Task: estimate the r²SCAN with independent particles and HSE06's gap, at 589 nm result for wollastonite-type CaGeO3 (gap: HSE06, wavelength: 589, thickness: 500).
Answer: n at 589 nm (for ħω < direct Eg) 1.71 and refractive-index anisotropy Δn at 589 nm (when below the direct energy gap) 0.046

Task: estimate the r²SCAN+rVV10 with independent particles and HSE06's gap, at 589 nm result for ZnAlAsS in R3m (gap: HSE06, wavelength: 589, thickness: 500).
Answer: n at 589 nm (for ħω < direct Eg) 2.721 and refractive-index anisotropy Δn at 589 nm (when below the direct energy gap) 0.005

Task: estimate the r²SCAN with independent particles and G0W0's gap, at 589 nm result for ZnTe in F-43m (gap: G0W0, wavelength: 589, thickness: 100).
Answer: n at 589 nm (for ħω < direct Eg) 2.87 and refractive-index anisotropy Δn at 589 nm (when below the direct energy gap) 0.000

Task: estimate the r²SCAN with independent particles and HSE06's gap, at 589 nm result for zircon-type LuVO4 in I41/amd (gap: HSE06, wavelength: 589, thickness: 500).
Answer: n at 589 nm (for ħω < direct Eg) 2.12 and refractive-index anisotropy Δn at 589 nm (when below the direct energy gap) 0.173

Q: What does r²SCAN with independent particles and HSE06's gap, at 589 nm give for ThTi2O6 in C2/c (gap: HSE06, wavelength: 589, thickness: 500)?
A: The n at 589 nm (for ħω < direct Eg) is 2.239 and the refractive-index anisotropy Δn at 589 nm (when below the direct energy gap) is 0.138.

Task: estimate the r²SCAN with independent particles and r²SCAN0's gap, at 589 nm result for X1-La2SiO5 (gap: own, wavelength: 589, thickness: 500).
Answer: n at 589 nm (for ħω < direct Eg) 1.821 and refractive-index anisotropy Δn at 589 nm (when below the direct energy gap) 0.027

Task: estimate the r²SCAN with independent particles and HSE06's gap, at 589 nm result for Bi2O2(TeO3) in Aem2 (gap: HSE06, wavelength: 589, thickness: 500).
Answer: n at 589 nm (for ħω < direct Eg) 2.289 and refractive-index anisotropy Δn at 589 nm (when below the direct energy gap) 0.061

Task: estimate the r²SCAN with independent particles and HSE06's gap, at 589 nm result for BaSnGe3O9 in P-6c2 (gap: HSE06, wavelength: 589, thickness: 500).
Answer: n at 589 nm (for ħω < direct Eg) 1.719 and refractive-index anisotropy Δn at 589 nm (when below the direct energy gap) 0.003

Q: What does r²SCAN with independent particles and r²SCANh's gap, at 589 nm give for Cs2Ti5O11 in C2/m (gap: own, wavelength: 589, thickness: 500)?
A: The n at 589 nm (for ħω < direct Eg) is 2.08 and the refractive-index anisotropy Δn at 589 nm (when below the direct energy gap) is 0.112.

Task: estimate the r²SCAN with independent particles and HSE06's gap, at 589 nm result for jeppeite (K2Ti6O13) in C2/m (gap: HSE06, wavelength: 589, thickness: 500).
Answer: n at 589 nm (for ħω < direct Eg) 2.17 and refractive-index anisotropy Δn at 589 nm (when below the direct energy gap) 0.119

Task: estimate the r²SCAN with independent particles and HSE06's gap, at 589 nm result for barite-type BaCrO4 (gap: HSE06, wavelength: 589, thickness: 500).
Answer: n at 589 nm (for ħω < direct Eg) 2.09 and refractive-index anisotropy Δn at 589 nm (when below the direct energy gap) 0.044

Task: estimate the r²SCAN with independent particles and HSE06's gap, at 589 nm result for La3YO6 in R-3 (gap: HSE06, wavelength: 589, thickness: 500).
Answer: n at 589 nm (for ħω < direct Eg) 1.965 and refractive-index anisotropy Δn at 589 nm (when below the direct energy gap) 0.009